Simulation summary

| Crystal | System | Theory | Remark | Result |
|---|---|---|---|---|
| a-SiO₂ slab with 4.1 surface OH per nm² | reaction C6H12BO3* + H* → C6H13BO3 at a full inhibitor layer of pinacolborane (bound by HBpin + H* → BC6H12O2* + H2; 2.8 per nm²), cell footprint 1.45 nm² | transition-state theory on optB88-vdW//r2SCAN+rVV10 | r2SCAN+rVV10 missed its lab check on layers' densities and losses; one patch of a glass that a learned potential made; the loss may only thin the layer; the reference surface relaxed to a lower form; the slab has a lower form | log10 of the net rate per site in s⁻¹ at 150 °C, for this reaction in the absence of competing ones -7.6; log10 of the net rate per site in s⁻¹ at 250 °C, for this reaction in the absence of competing ones -3.2; log10 of the net rate per site in s⁻¹ at 350 °C, for this reaction in the absence of competing ones -0.6; log10 of the net rate per site in s⁻¹ at 450 °C, for this reaction in the absence of competing ones 1.2 |
| bare Cu(111) | reaction Hf(OtBu)4 → Hf(OtBu)3* + OtBu* (Hf(OtBu)4 = tetrakis(tert-butoxo)hafnium) at a full inhibitor layer of acetylacetone (enol) (bound by Hacac → C5H7O2* + ½ H2; 2.7 per nm²), less one molecule per cell,, 1.48 nm² cell, gas at 10 Pa | transition-state theory on r2SCAN+rVV10 | not checked against measurements; a product has no bond to the surface, and might desorb; an unconfirmed saddle; includes a rearrangement of the surface; the inhibitors move aside, over an unknown barrier; with estimated vibrations | log10 of the net rate per site in s⁻¹ at 150 °C, for this reaction in the absence of competing ones -1.4; log10 of the net rate per site in s⁻¹ at 250 °C, for this reaction in the absence of competing ones -2.0; log10 of the net rate per site in s⁻¹ at 350 °C, for this reaction in the absence of competing ones -2.4 |
| bare tungsten(110) | reaction [S]* + Hf(MeCp)2Me(OMe) → Me* + [S]Hf(MeCp)2(OMe)* (Hf(MeCp)2Me(OMe) = methoxo(methyl)bis(methylcyclopentadienyl)hafnium) at a full inhibitor layer of butanethiol (bound by BuSH → C4H9* + S* + ½ H2; 2.7 per nm²), 1.48 nm² supercell, gas pressure 10 Pa | transition-state theory on rev-vdW-DF2//r2SCAN+rVV10 | not checked against measurements; from a constrained structure, not a true saddle; the product can fall back, so it assumes a further step that takes 1 s; with estimated vibrations | log10 of the net rate per site in s⁻¹ at 150 °C, for this reaction in the absence of competing ones -22.5; log10 of the net rate per site in s⁻¹ at 250 °C, for this reaction in the absence of competing ones -21.5; log10 of the net rate per site in s⁻¹ at 350 °C, for this reaction in the absence of competing ones -20.8 |
| a-HfO₂ slab with 6.7 surface OH per nm² | reaction O-H* + HfCp(NMe2)3 → O-Hf(C5H5)(NMe2)2* + HNMe2 (HfCp(NMe2)3 = (cyclopentadienyl)tris(dimethylamido)hafnium) at a full inhibitor layer of HCOOH (bound by HCOOH + OH* → CHO2* + H2O; 6.7 per nm²), less one molecule per cell,, 1.19 nm² supercell, gas pressure 10 Pa | transition-state theory on optB88-vdW//r2SCAN+rVV10 | not checked against measurements; a lower path may exist; a surface atom is drawn up, over an unknown barrier; from a constrained structure, not a true saddle; one patch of a glass that a learned potential made; other bonds change too; the top may be a constrained point on the way into the layer; with estimated vibrations | log10 of the net rate per site in s⁻¹ at 150 °C, for this reaction in the absence of competing ones -18.8; log10 of the net rate per site in s⁻¹ at 250 °C, for this reaction in the absence of competing ones -16.6; log10 of the net rate per site in s⁻¹ at 350 °C, for this reaction in the absence of competing ones -15.1 |